Calculated properties

(100) Sn2PbTe3 surface [Immm], 11.2 Å thick film by N12 (remark: doubtful) -> workfunction 4.0 eV
Ti2Hf3C2N3 [R-3m], neutral V_N center (next to 6 Hf), 40-atom cell, μi = μi(pure element) by DFT (r2SCAN) (remark: doubtful) -> formation enthalpy 3.5 eV
Ti2Pt2GaSb [I-42d] by DFT (PBEsol) -> ΘD (elastic) 304.4 K
(100) CuScSSe surface [C2/m], 18.6 Å thick film by r²SCAN+D3(BJ) -> valence band maximum below the vacuum level 4.8 eV
Ag4Sr2SbAs3 [P-4m2], neutral V_As center (8-fold site), 30-atom cell, μi = μi(pure element) by DFT (PBEsol) -> formation enthalpy 0.4 eV
Pd2CaP2 [P2/m] by r²SCAN+D3(BJ) -> electronic density of states near the Fermi level (within about 0.4 eV) 0.341 states/eV per atom
Cu7GaSi2 [I4/mmm] by MACE-MPA-0 (machine-learned potential) -> atomic volume 14 A^3/atom
CdZn2STe2 [Imm2], Cl substituting for S, 1 in 5 by DFT (r2SCAN) -> substitutional energy 1.0 eV
In8PAs6Sb [Fmm2], neutral P_As center (site 1 of 2), 32-atom cell, μi = μi(pure element) by hybrid DFT (HSE06) (remark: doubtful: it includes the strain energy of another functional's geometry) -> formation enthalpy 0.1 eV
TiTa2HfSi2 [Pmc2_1] by DFT (r2SCAN) -> density ρ 10.87 g/cm^3, ⟨dNN⟩ 2.609 Å, unit cell dimension a 5.080 Å, unit-cell edge length b 6.220 Å, c-axis length 6.228 Å, mean separation ⟨d⟩ between titanium and its 15 closest neighbors 3.032 Å
GaCuZr [Pnma] by GAM (remark: doubtful: it includes the strain energy of another functional's geometry) -> E_form -0.4 eV/atom
(010) BaCF surface [C2/m], 4.3 Å thick film by DFT (PBEsol) -> surface energy 0.5 J m⁻²
Cu4MnSc5 [P4/mmm] by DFT-LDA -> electronic density of states near the Fermi level (within about 0.2 eV) 0.949 states/eV per atom, spin polarization around the Fermi energy -26.69 %, largest atomic spin magnetic moment 1.384 Bohr magnetons
Au4Ag3Al [P4/mmm], (110) surface, 10.5 Å film by DFT (r2SCAN) -> surface energy 1.0 J m⁻²
ZnSiN2 [R3m], neutral Si-on-Zn antisite, 28-atom cell, from the pure elements by r²SCAN+rVV10 -> formation enthalpy -0.6 eV
Zn2CaSrO4 [Pmn2_1] by DFT (r2SCAN) -> excess enthalpy over a mechanical mixture of Pnma SrZnO2 and Pnma CaZnO2 14.35 meV/atom